First-principles data

compound	space group	system	functional	result
hexagonal ScZrN	P-6m2	-	PET-OMat-S (machine-learned potential)	lowest optical phonon at the zone centre (negative if imaginary) 44.74 cm⁻¹
MnPtNi4	Cmmm	-	PBEsol	lowest optical phonon at the zone centre (negative if imaginary) 144.2 cm⁻¹
rhombohedral ordered Zn0.2Cd0.8S0.4Se0.6	R3m	ε_biax = +2% in the (0001) plane, all other strains zero	r2SCAN	lowest optical phonon at the zone centre (negative if imaginary) 27.03 cm⁻¹
rhombohedral AcOH	R-3m	-	PBEsol	lowest optical phonon at the zone centre (negative if imaginary) 75.88 cm⁻¹; mean electronic relative permittivity 4.498; long-wavelength refractive index (mean over directions) 2.121; birefringence (extraordinary less ordinary index) -0.003
cubic AgTeF6	Fm-3m	-	HSE06	lowest optical phonon at the zone centre (negative if imaginary) 33.18 cm⁻¹
trigonal InAl2P2As	P3m1	-	r2SCAN	lowest optical phonon at the zone centre (negative if imaginary) 60.46 cm⁻¹; mean lattice thermal conductivity at 300 K 26.02 W/(m K); lattice thermal conductivity across the c axis at 300 K 31.14 W/(m K); lattice thermal conductivity along the c axis at 300 K 15.77 W/(m K); mean lattice thermal conductivity at 300 K with a single isotope of each element 26.05 W/(m K)
Mg2La2Pd	I4/mmm	-1.5% biaxial strain in the (001) plane	r2SCAN	lowest optical phonon at the zone centre (negative if imaginary) 51.03 cm⁻¹
CuInSiTe4	I-4	-	LDA	lowest optical phonon at the zone centre (negative if imaginary) 53.81 cm⁻¹
rhombohedral ordered AgSn0.5Ge0.5Br3	R3	-	r2SCAN	lowest optical phonon at the zone centre (negative if imaginary) 25.83 cm⁻¹
K2PbGeBr6	R3	at 1.5 GPa	PBEsol	lowest optical phonon at the zone centre (negative if imaginary) 34.23 cm⁻¹
FeSi	Pm-3m	-1% biaxial strain in the (111) plane	HSE06	lowest optical phonon at the zone centre (negative if imaginary) 299.9 cm⁻¹
tetragonal Mg3SnTe4	I-42m	-	PET-OMAD-S (machine-learned potential)	lowest optical phonon at the zone centre (negative if imaginary) 45.13 cm⁻¹
monoclinic ZnCd2C3N6	C2/m	at 16 GPa	HSE06	lowest optical phonon at the zone centre (negative if imaginary) 78.32 cm⁻¹
trigonal KNaTiF6	P312	biaxially strained by +1% in the (10-10) plane	PBEsol	lowest optical phonon at the zone centre (negative if imaginary) 62.33 cm⁻¹; mean electronic relative permittivity 2.015; long-wavelength refractive index (mean over directions) 1.419
monoclinic Y6C3Se2S	C2/m	biaxially strained by +1.5% in the (001) plane	r2SCAN	lowest optical phonon at the zone centre (negative if imaginary) 114.6 cm⁻¹
TiAs	P-6m2	-2% biaxial strain in the (0001) plane	r2SCAN	lowest optical phonon at the zone centre (negative if imaginary) 259.2 cm⁻¹